DFT results

1. YMn2Al5 [I4/mmm], neutral Mn vacancy, 32-atom cell, from the pure elements: MACE-MPA-0 (machine-learned potential) formation energy 0.94 eV